First-principles data

an isolated W adatom on Ru(0001) covered with 0.25 ML of O was studied in r2SCAN+rVV10 (remark: this method missed its lab check on metal adatoms; the adatom is metastable, as it's lower once it enters or rearranges the surface; the slab's magnetism may be an artefact; the added element's arrangement is assumed), where its adsorption energy referenced to the isolated gas-phase atom (negative if bound) equals -7.590 eV.

Within r2SCAN+rVV10, a single Zr adatom on the Mo(211) surface (remark: this method missed its lab check on metal adatoms; the slab's magnetism may be an artefact) is found to have an adsorption energy referenced to the isolated gas-phase atom (negative if bound) of -6.460 eV.

Within r2SCAN+rVV10, a single Na adatom on Cu(111) (remark: this method missed its lab check on metal adatoms) is found to have an adsorption energy referenced to the isolated gas-phase atom (negative if bound) of -2.282 eV.

Within RPBE, a single H adatom on the Pt(100) surface (remark: not checked against measurements) is found to have an adsorption energy referenced to the isolated gas-phase atom (negative if bound) of -2.815 eV.

a single Cr adatom on the Ag(111) surface was studied in RPBE (remark: the same calculation in r2SCAN+rVV10 missed its lab check on metal adatoms), where its adsorption energy referenced to the isolated gas-phase atom (negative if bound) equals -1.461 eV.

Within RPBE, a single Al adatom on Ti(0001) under 1.5% of biaxial tension (remark: the same calculation in r2SCAN+rVV10 missed its lab check on metal adatoms) is found to have an adsorption energy referenced to the isolated gas-phase atom (negative if bound) of -3.216 eV.

Within HSE06+D3(BJ)//r2SCAN+rVV10, a single Mn adatom on monolayer WSe2 under 3% of biaxial tension (remark: the same calculation in r2SCAN+rVV10 missed its lab check on metal adatoms) is found to have an adsorption energy referenced to the isolated gas-phase atom (negative if bound) of -0.642 eV.

Within PBEsol, an individual nickel atom adsorbed on the (111) surface of rhodium under an equibiaxial compressive strain of 1.5% (remark: the same calculation in r2SCAN+rVV10 missed its lab check on metal adatoms; functionals disagree on its spin) is found to have an adsorption energy referenced to the isolated gas-phase atom (negative if bound) of -4.288 eV.

Within PBEsol, a single Au adatom on W(211) (remark: the same calculation in r2SCAN+rVV10 missed its lab check on metal adatoms) is found to have an adsorption energy referenced to the isolated gas-phase atom (negative if bound) of -4.517 eV.

a single F adatom on Al(100) was studied in r2SCAN+rVV10 (remark: not checked against measurements), where its adsorption energy referenced to the isolated gas-phase atom (negative if bound) equals -5.245 eV.

an isolated Ni adatom on the bare MgO(100) surface was studied in HSE06+D3(BJ)//r2SCAN+rVV10 (remark: the same calculation in r2SCAN+rVV10 missed its lab check on metal adatoms; D3's coefficients switch near this geometry), where its adsorption energy referenced to the isolated gas-phase atom (negative if bound) equals -1.324 eV.

Within r2SCAN+rVV10, a single Ge adatom on monolayer MoTe$_2$ (remark: not checked against measurements; functionals disagree on its spin) is found to have an adsorption energy referenced to the isolated gas-phase atom (negative if bound) of -1.326 eV.

a single S adatom on bare RuAl(110) was studied in RPBE (remark: not checked against measurements), where its adsorption energy referenced to the isolated gas-phase atom (negative if bound) equals -4.778 eV.